DFT results

| Compound | Space group | System | Method | Remark | Result |
|---|---|---|---|---|---|
| monoclinic VAu | #10 | - | r2SCAN+rVV10 | doubtful: the cells may differ in a second way, such as a distortion that only some of them made, so their differences needn't come from the stated change | mean density of states in a window of roughly ±0.4 eV centred on E_F 0.978 states/eV per atom |
| hexagonal TiRuSi | #189 | lattice parameters set to TiCoSi values | r2SCAN+rVV10 | - | mean density of states in a window of roughly ±0.2 eV centred on E_F 0.488 states/eV per atom |
| tetragonal Sc3RhIn2 | #123 | - | PBEsol | - | ρ 6.521 g/cc; ⟨d_NN⟩ 2.914 Å; a 3.235 Å; unit-cell parameter c 11.38 Å; mean distance d_avg of the 8 nearest atoms from the Rh site 2.769 Å |
| monoclinic ordered CaGa1.5Al0.5 | #8 | - | r2SCAN+SOC | - | volume 21.3 Å³/atom |